Computed values

With r²SCAN with spin-orbit coupling, we obtain for Cu2GaAlSe4 (I-4) a CB-edge spin splitting Δc from r2SCAN of 0.000 meV, a r2SCAN Rashba coefficient αR at the CBM of 0.04 eV Å and a valley splitting Δv of the valence band edge at the r²SCAN level of 0.000 meV.